{"compound": "Lu4GaNbO10", "space_group": "Cc", "method": "SevenNet-0+D3(BJ) (machine-learned potential)", "ΔHf [eV per atom]": -3.18}
{"compound": "HfMoTiN3", "space_group": "Imm2", "method": "PET-OMat-S (machine-learned potential)", "ΔHf [eV per atom]": -1.29}
{"compound": "ordered MnSe0.5Te0.5", "space_group": "P3m1", "method": "PBE", "remark": "not the ground state", "ΔHf [eV per atom]": -0.20}
{"compound": "ZnSiN2 (zinc silicon nitride)", "space_group": "P3m1", "method": "PBE+D3", "remark": "doubtful: it includes the strain energy of another functional's geometry", "ΔHf [eV per atom]": -0.57}
{"compound": "GaIn2P3", "space_group": "I-4m2", "method": "PBEsol", "ΔHf [eV per atom]": -0.25}
{"compound": "GaAgSSe", "space_group": "Amm2", "method": "LDA", "ΔHf [eV per atom]": -0.30}
{"compound": "ordered Hf0.5Zr0.5O2", "space_group": "Cmmm", "method": "vdW-DF-cx", "ΔHf [eV per atom]": -3.66}
{"compound": "HfZr3WC5", "space_group": "R3m", "method": "PBEsol", "ΔHf [eV per atom]": -0.76}
{"compound": "Ni6Pd3PtMn2", "space_group": "Pmm2", "method": "MACE-MPA-0 (machine-learned potential)", "ΔHf [eV per atom]": -0.09}
{"compound": "ordered Hf0.25Zr0.75N", "space_group": "Cmmm", "method": "PBEsol", "ΔHf [eV per atom]": -1.98}
{"compound": "tetragonal tin monophosphide", "method": "PET-OMat-S (machine-learned potential)", "ΔHf [eV per atom]": -0.01}
{"compound": "NiMnPd2O4", "space_group": "C2/m", "method": "PBE", "ΔHf [eV per atom]": -0.96}
{"compound": "Pb3CdS2Te2", "space_group": "Cmm2", "method": "r2SCAN", "ΔHf [eV per atom]": -0.51}
{"compound": "Ni3PdGeSi3", "space_group": "Pm", "method": "PET-OMat-S (machine-learned potential)", "ΔHf [eV per atom]": -0.42}
{"compound": "AuLiBr2", "space_group": "R-3m", "method": "r2SCAN", "ΔHf [eV per atom]": -0.83}
{"compound": "ZrNb5CN5", "space_group": "P4mm", "method": "PBEsol", "ΔHf [eV per atom]": -1.25}
{"compound": "GaInSeTe", "space_group": "P4/mbm", "method": "PW91", "remark": "doubtful: it includes the strain energy of another functional's geometry", "ΔHf [eV per atom]": -0.43}
{"compound": "27R-carborundum", "space_group": "R3m", "method": "r²SCAN+D4", "remark": "doubtful: it includes the strain energy of another functional's geometry", "ΔHf [eV per atom]": -0.38, "measured": "SiC (phase not stated): formation enthalpy -65.3 kJ/mol (298 K, marked uncertain)"}
{"compound": "Hf4Sc2LiNaO12", "space_group": "Pm", "method": "PBEsol", "ΔHf [eV per atom]": -3.36}
{"compound": "Pb2SnS3", "space_group": "Immm", "method": "PET-MAD-S 1.6 (machine-learned potential)", "ΔHf [eV per atom]": -0.61}
{"compound": "ordered HgS0.8Te0.2", "space_group": "I-4m2", "method": "r2SCAN", "ΔHf [eV per atom]": -0.18}
{"compound": "PbZrSr2O6", "space_group": "Amm2", "method": "PBE", "remark": "doubtful: it includes the strain energy of another functional's geometry", "ΔHf [eV per atom]": -2.44}
{"compound": "NbVLi2O6", "space_group": "Fm-3m", "method": "r2SCAN", "ΔHf [eV per atom]": -2.49}
{"compound": "Fe10W2Nd", "space_group": "Immm", "method": "PBE", "ΔHf [eV per atom]": 0.03}
{"compound": "Al2Ga2InSb5", "space_group": "R3m", "method": "PET-OMat-S (machine-learned potential)", "ΔHf [eV per atom]": -0.12}
{"compound": "Ge2Ga2S5", "space_group": "P-3m1", "method": "LDA", "ΔHf [eV per atom]": -0.59}
{"compound": "Li2Co3B", "space_group": "P4332", "method": "PBE", "ΔHf [eV per atom]": 0.00}
{"compound": "AuAgNi2In2", "space_group": "P-6m2", "method": "PBE", "ΔHf [eV per atom]": 0.08}
{"compound": "Ag2FBr", "space_group": "R-3m", "method": "PBE", "ΔHf [eV per atom]": -0.65}
{"compound": "LiBiZr2O6", "space_group": "R3", "method": "PBEsol", "ΔHf [eV per atom]": -2.66}
{"compound": "ordered W0.25Mo0.75N", "space_group": "Fmm2", "method": "PBE", "remark": "doubtful: it includes the strain energy of another functional's geometry", "ΔHf [eV per atom]": -0.47}
{"compound": "TiVMn", "space_group": "Imma", "method": "r2SCAN", "remark": "doubtful: it includes the strain energy of another functional's geometry", "ΔHf [eV per atom]": -0.10}